{"compound": "adsorbate-free TiN(100)", "system": "ordered monolayer of the carboxylic acid C12H24O3 (R-COOH → RCOO* + ½ H2, R = 11-hydroxyundecyl), grafting density 3.74 molecules/nm², 1 per simulation cell", "method": "r2SCAN+rVV10 on rev-vdW-DF2 geometries", "remark": "not checked against measurements", "ΔE_rxn per molecule (vs uncoated surface + gas, negative if favourable) [eV]": -3.50, "work function of the bare surface [eV]": 2.80}
{"compound": "unmodified tantalum (110)", "system": "ordered monolayer of the alkyne C6H10 (R-C≡CH → RCC* + ½ H2, R = butyl), grafting density 4.35 molecules/nm², 1 per simulation cell", "method": "rev-vdW-DF2", "remark": "not checked against measurements", "ΔE_rxn per molecule (vs uncoated surface + gas, negative if favourable) [eV]": -4.23, "areal reaction energy ΔE/A (uncoated surface and gas as reference, ΔE < 0 favorable) [eV/nm²]": -18.4, "work function of the bare surface [eV]": 5.03}
{"compound": "unmodified gold (111)", "system": "ordered monolayer of the sulfonic acid C10H5F17O3S (R-SO3H → RSO3* + ½ H2, R = 1H,1H,2H,2H-perfluorodecyl), grafting density 2.75 molecules/nm², 1 per simulation cell", "method": "optB88-vdW on rev-vdW-DF2 geometries", "remark": "not checked against measurements; without the herringbone reconstruction", "ΔE_rxn per molecule (vs uncoated surface + gas, negative if favourable) [eV]": -1.32}
{"compound": "hydroxylated wurtzite ZnO(0001), with 5.6 bridging OH per nm²", "system": "ordered monolayer of the silanetriol C10H7F17O3Si (O-H* + R-Si(OH)3 → O-Si(OH)2R* + H2O, R = 1H,1H,2H,2H-perfluorodecyl), 3.7 molecules per nm², 2 per cell", "method": "optB88-vdW on rev-vdW-DF2 geometries", "remark": "not checked against measurements; the polar slab has an unscreened field; the silanes aren't cross-linked; protons moved, so the layer isn't quite the equation's product; includes a rearrangement of the surface", "ΔE_rxn per molecule (vs uncoated surface + gas, negative if favourable) [eV]": -2.54}
{"compound": "bare AlN(10-10)", "system": "ordered monolayer of the sulfonic acid C8H18O3S (R-SO3H → RSO3* + H*, R = octyl, H* on a surface anion), 2.59 molecules per nm², 2 per cell", "method": "BEEF-vdW on rev-vdW-DF2 geometries", "remark": "not checked against measurements", "ΔE_rxn per molecule (vs uncoated surface + gas, negative if favourable) [eV]": -5.17}
{"compound": "unmodified nickel (111)", "system": "ordered monolayer of the amine C12H27N (R-NH2 → RNH2*, R = dodecyl), grafting density 4.81 molecules/nm², 1 per simulation cell", "method": "rev-vdW-DF2", "remark": "not checked against measurements", "ΔE_rxn per molecule (vs uncoated surface + gas, negative if favourable) [eV]": -1.75, "areal reaction energy ΔE/A (uncoated surface and gas as reference, ΔE < 0 favorable) [eV/nm²]": -8.4, "work function of the bare surface [eV]": 5.36}
{"compound": "bare m-HfO₂(001) surface", "system": "ordered monolayer of the thiol C11H22S (R-SH → RS* + H*, R = undec-10-enyl, H* on a surface anion), grafting density 3.79 molecules/nm², 1 per simulation cell", "method": "optB88-vdW on rev-vdW-DF2 geometries", "remark": "not checked against measurements; the surface may rebuild to a lower form", "ΔE_rxn per molecule (vs uncoated surface + gas, negative if favourable) [eV]": -2.64}
{"compound": "clean rutile TiO₂(110) slab", "system": "ordered monolayer of the thiol C10H5F17S (R-SH → RS* + H*, R = 1H,1H,2H,2H-perfluorodecyl, H* on a surface anion), grafting density 2.09 molecules/nm², 2 per simulation cell", "method": "BEEF-vdW on rev-vdW-DF2 geometries", "remark": "not checked against measurements; sensitive to the slab's thickness", "ΔE_rxn per molecule (vs uncoated surface + gas, negative if favourable) [eV]": -1.41}